Computed values

polar orthorhombic (Pca21) HfO2 with Sn on 6.25% of the cation sites, (001) film at -2% biaxial strain, one quasi-random Hf30Sn2O64 cell, single domain, axis 1 the long one and 3 along the polarization as counted from fluorite / PBEsol (remark: not checked against measurements) / elastic stiffness C11: 449 GPa / elastic stiffness C22: 405 GPa / elastic stiffness C33: 418 GPa / elastic stiffness C23: 150 GPa / elastic stiffness C13: 139 GPa / elastic stiffness C12: 197 GPa
wurtzite AlN carrying Mg on the cation sublattice at 2.08% site occupancy and O on the anion sublattice at 2.08% site occupancy, stress-free, one quasi-random Al47MgN47O cell, single domain / r²SCAN (remark: not checked against measurements) / elastic stiffness C11: 400 GPa / elastic stiffness C12: 137 GPa / elastic stiffness C13: 105 GPa / elastic stiffness C33: 374 GPa / elastic stiffness C44: 121 GPa
wurtzite Al0.75Sc0.25N with Mg on 2.08% of the cation sites and Hf on 2.08% of the cation sites, stress-free, one quasi-random Al34Sc12HfMgN48 cell, single domain / LDA (remark: not checked against measurements) / elastic stiffness C11: 318 GPa / elastic stiffness C12: 154 GPa / elastic stiffness C13: 137 GPa / elastic stiffness C33: 222 GPa / elastic stiffness C44: 100 GPa
wurtzite AlN with In on 12.5% of the cation sites and La on 12.5% of the cation sites, stress-free, one quasi-random Al36In6La6N48 cell, single domain / PBEsol (remark: not checked against measurements) / elastic stiffness C11: 272 GPa / elastic stiffness C12: 123 GPa / elastic stiffness C13: 104 GPa / elastic stiffness C33: 272 GPa / elastic stiffness C44: 74 GPa
wurtzite-type AlN with scandium substituted on 50% of the cation sites, (0001) film at +2% biaxial strain, one quasi-random Al24Sc24N48 cell, single domain / r²SCAN+rVV10 (remark: not checked against measurements) / elastic stiffness C11: 278 GPa / elastic stiffness C12: 167 GPa / elastic stiffness C13: 140 GPa / elastic stiffness C33: 98 GPa / elastic stiffness C44: 139 GPa
HfO2:Be (Pca2₁, 3.12% cation-site substitution, 1.56% of O sites vacant for charge balance), stress-free, one quasi-random Hf31BeO63 cell, single domain, axis 1 the long one and 3 along the polarization as counted from fluorite / r²SCAN (remark: not checked against measurements) / elastic stiffness C11: 354 GPa / elastic stiffness C22: 388 GPa / elastic stiffness C33: 379 GPa / elastic stiffness C23: 122 GPa / elastic stiffness C13: 103 GPa / elastic stiffness C12: 137 GPa
wurtzite AlN with Lu on 50% of the cation sites, stress-free, one quasi-random Al24Lu24N48 cell, single domain / PBEsol (remark: not checked against measurements) / elastic stiffness C11: 233 GPa / elastic stiffness C12: 136 GPa / elastic stiffness C13: 126 GPa / elastic stiffness C33: 153 GPa / elastic stiffness C44: 86 GPa
wurtzite-type Al0.83Sc0.17N with gallium substituted on 8.33% of the cation sites, stress-free, one quasi-random Al36Sc8Ga4N48 cell, single domain / HSE06 (remark: not checked against measurements) / elastic stiffness C11: 350 GPa / elastic stiffness C12: 145 GPa / elastic stiffness C13: 124 GPa / elastic stiffness C33: 290 GPa / elastic stiffness C44: 108 GPa
polar orthorhombic (Pca21) ZrO2 with Al on 6.25% of the cation sites and Ta on 6.25% of the cation sites, (001) film at 0% biaxial strain, one quasi-random Zr28Al2Ta2O64 cell, single domain, axis 1 the long one and 3 along the polarization as counted from fluorite / PBEsol (remark: not checked against measurements) / elastic stiffness C11: 320 GPa / elastic stiffness C22: 366 GPa / elastic stiffness C33: 369 GPa / elastic stiffness C23: 126 GPa / elastic stiffness C13: 98 GPa / elastic stiffness C12: 123 GPa
wurtzite-type GaN with yttrium substituted on 33.3% of the cation sites, (0001) film at -3% biaxial strain, one quasi-random Ga32Y16N48 cell, single domain / r²SCAN (remark: not checked against measurements) / elastic stiffness C11: 237 GPa / elastic stiffness C12: 129 GPa / elastic stiffness C13: 123 GPa / elastic stiffness C33: 263 GPa / elastic stiffness C44: 41 GPa
wurtzite Al0.67Sc0.33N:Ge with 18.8% cation-site substitution and 6.25% of cation sites vacant for charge compensation, stress-free, one quasi-random Al20Sc16Ge9N48 cell, single domain / LDA (remark: not checked against measurements) / elastic stiffness C11: 265 GPa / elastic stiffness C12: 136 GPa / elastic stiffness C13: 117 GPa / elastic stiffness C33: 188 GPa / elastic stiffness C44: 92 GPa
polar orthorhombic (Pca21) HfO2 with Ce on 3.12% of the cation sites, stress-free, one quasi-random Hf31CeO64 cell, single domain, axis 1 the long one and 3 along the polarization as counted from fluorite / r²SCAN (remark: not checked against measurements) / elastic stiffness C11: 381 GPa / elastic stiffness C22: 413 GPa / elastic stiffness C33: 404 GPa / elastic stiffness C23: 134 GPa / elastic stiffness C13: 112 GPa / elastic stiffness C12: 147 GPa
Zn and Ti co-doped wurtzite AlN (16.7% and 16.7% of cation sites, respectively), (0001) film at -1% biaxial strain, one quasi-random Al32Zn8Ti8N48 cell, single domain / r²SCAN (remark: not checked against measurements) / elastic stiffness C11: 352 GPa / elastic stiffness C12: 151 GPa / elastic stiffness C13: 122 GPa / elastic stiffness C33: 325 GPa / elastic stiffness C44: 93 GPa
wurtzite ZnO:Hf with 4.17% cation-site substitution and 4.17% of cation sites vacant for charge compensation, stress-free, one quasi-random Zn44Hf2O48 cell, single domain / PBEsol (remark: not checked against measurements; the gap is narrow, which makes responses unsure) / elastic stiffness C11: 178 GPa / elastic stiffness C12: 108 GPa / elastic stiffness C13: 94 GPa / elastic stiffness C33: 157 GPa / elastic stiffness C44: 34 GPa
polar orthorhombic (Pca21) ZrO2 with Ca on 3.12% of the cation sites, compensating vacancies on 1.56% of the O sites and uncompensated vacancies on 1.56% of the O sites, stress-free, one quasi-random Zr31CaO62 cell, single domain, axis 1 the long one and 3 along the polarization as counted from fluorite / HSE06 (remark: not checked against measurements) / elastic stiffness C11: 337 GPa / elastic stiffness C22: 382 GPa / elastic stiffness C33: 381 GPa / elastic stiffness C23: 128 GPa / elastic stiffness C13: 103 GPa / elastic stiffness C12: 133 GPa
wurtzite AlN with Ca on 16.7% of the cation sites and Zr on 16.7% of the cation sites, stress-free, one quasi-random Al32Ca8Zr8N48 cell, single domain / HSE06 (remark: not checked against measurements) / elastic stiffness C11: 268 GPa / elastic stiffness C12: 130 GPa / elastic stiffness C13: 113 GPa / elastic stiffness C33: 216 GPa / elastic stiffness C44: 82 GPa